Computed values

| compound | symmetry | case | experiment | functional | remark | result |
|---|---|---|---|---|---|---|
| Ge4Si5C3 | No. 156 | biaxially strained by +1.6% in the (0001) plane | - | GFN1-xTB (tight binding) | - | electronic density of states near the Fermi level (within about 0.4 eV) 0.128 states/eV per atom; energy relative to the unstrained structure 4.860 meV atom⁻¹; mean in-plane stress σ_∥ (positive = tensile) 2.813 GPa |
| Nb2MnAu9 | P4/mmm | - | - | PET-OMat-S (machine-learned potential) | - | Voigt–Reuss–Hill shear modulus 18.02 GPa; aggregate Young's modulus Y (VRH) 51.77 GPa; elastic stiffness coefficient c11 149.2 GPa; elastic stiffness coefficient c12 128.5 GPa; elastic stiffness coefficient c13 126.5 GPa; elastic stiffness coefficient c33 152.7 GPa |
| AgGaSO | No. 7 | P1-ordered, unlike-pair fraction 50% | - | TASK | doubtful | imaginary refractive index (589 nm) 0.044 |
| Sc8Pt4Cu2ZnCd | P2/m | - | - | DFT (r2SCAN) | - | calculated band gap E_g 0.00 eV |
| Ni2Co5Cu | No. 65 | - | - | PET-OMat-S (machine-learned potential) | - | lowest zone-center optical phonon frequency (negative if imaginary) 107.2 cm⁻¹ |
| HfZrMo4O16 | C2 | at 10 GPa | - | DFT (PBEsol) | - | electron effective mass 2.01 m_e |
| Fe2CoNiB4 | No. 6 | Pm-type ordering | - | DFT (PBEsol) | doubtful: it relaxed to a cell whose proportions differ from the given one's by over 8% | electronic density of states near the Fermi level (within about 0.4 eV) 0.477 states/eV per atom; electron spin polarization in an energy window around E_F -11.73 %; largest atomic spin magnetic moment 0.746 μB; energy per atom referenced to the Amm2 atomic arrangement -3.882 meV atom⁻¹ |
| Au5In | No. 10 | - | - | PET-OMat-S (machine-learned potential) | doubtful | lowest zone-center optical phonon frequency (negative if imaginary) 43.03 cm⁻¹ |
| Nb3Mn5Co3Zn | P3m1 | +0.75% uniaxial strain along [0001] | - | PET-OMat-S (machine-learned potential) | - | mean atomic volume 12.8 Å^3/atom |
| BeCN2 | No. 122 | +1.5% equibiaxial strain in (001), other strain components zero | - | PET-MAD-S 1.6 (machine-learned potential) | - | energy relative to the unstrained structure 2.315 meV atom⁻¹; mean in-plane stress σ_∥ (positive = tensile) 2.545 GPa |
| LiTiPt6 | No. 123 | - | - | PET-OMat-S (machine-learned potential) | - | elastic stiffness coefficient c44 119.3 GPa; ν_VRH 0.293; longitudinal wave velocity of the polycrystalline aggregate 4.389 km/s; polycrystalline shear wave velocity 2.375 km/s; Debye temperature from elastic constants 320.6 K |
| CoNiSn6 | No. 148 | - | - | DFT (r2SCAN) | without LO-TO splitting | ω_max(Γ) 240 cm⁻¹ |
| Zr2CoAs2 | P63/mmc | - | - | DFT (r2SCAN) | - | volumetric mass density 7.457 g/cc; ⟨d_NN⟩ 2.561 Å; a-axis lattice constant 3.995 Å; lattice parameter c 12.61 Å; mean distance d_avg of the 3 nearest atoms from the Co site 2.307 Å |
| Sc2Co4MgZn | Amm2 | - | - | PET-OMat-S (machine-learned potential) | - | mean atomic volume 13.9 Å^3/atom |
| La6GdSe8 | Fm-3m | -3.6% biaxial strain in the (001) plane, other dimensions held | - | PET-OMat-S (machine-learned potential) | - | energy relative to the unstrained structure 42.69 meV atom⁻¹; mean in-plane stress σ_∥ (positive = tensile) -7.056 GPa |
| half-Heusler GdPdBi | - | - | - | SCAN+rVV10 | - | net magnetization 2.34 Bohr magnetons per atom |
| SiC | No. 44 | - | SiC (cubic, beta, F-43m): formation enthalpy = -65.3 kJ/mol (298.15 K) | vdW-DF2 | doubtful: it includes the strain energy of another functional's geometry | formation energy 0.74 eV/atom |
| Ge2AlTaO6 | R-3 | - | - | hybrid DFT (HSE06) | - | calculated band gap E_g 2.98 eV |
| Ta2Co | No. 140 | [110] axis strained uniaxially by -1.5% | - | DFT (r2SCAN) | doubtful: the average over energy may be far from the value at the Fermi level itself, and can even change the other way | electronic density of states near the Fermi level (within about 0.2 eV) 0.827 states/eV per atom |
| ScHSSe | No. 36 | - | - | DFT-LDA | doubtful: it includes the strain energy of another functional's geometry | formation energy -1.22 eV/atom |
| Ga7AlTeSe7 | No. 156 | P = 2 GPa | - | HSE06+D3 | - | a-axis lattice constant 3.756 Å; lattice parameter c 31.54 Å; volumetric mass density 5.151 g/cc; ⟨d_NN⟩ 2.448 Å; smallest first-neighbour distance of aluminum 2.436 Å; maximum distance from Al to its first-shell neighbors 2.475 Å |
| Ta2InSe2S2 | No. 8 | - | - | DFT (r2SCAN) | - | volumetric mass density 7.077 g/cc; ⟨d_NN⟩ 2.586 Å; a-axis lattice constant 6.820 Å; lattice parameter b 16.24 Å; lattice parameter c 6.833 Å; angle β between the conventional lattice vectors a and c 119.9 degrees |
| Sr2LiPd4Sb3 | P-4m2 | - | - | DFT (r2SCAN) | doubtful | electronic density of states near the Fermi level (within about 0.2 eV) 0.378 states/eV per atom |
| ZrSPo | No. 62 | [100] axis strained uniaxially by +2% | - | r²SCAN+D3(BJ) | - | a-axis lattice constant 6.760 Å; lattice parameter b 3.846 Å; lattice parameter c 13.26 Å; volumetric mass density 6.402 g/cc; ⟨d_NN⟩ 2.699 Å; smallest first-neighbour distance of zirconium 2.540 Å |